the free ion's multiplets run on CaNd3ON3 [P4/mmm] finished: free f ion's effective moment at 300 K = 3.7 μB
the free ion's multiplets run on SmN [Fm-3m] finished: free f ion's effective moment at 300 K = 1.6 μB